First-principles data

* SrCuBiSe₃ (P2₁/m): revPBE0 calculated min. direct gap 2.235 eV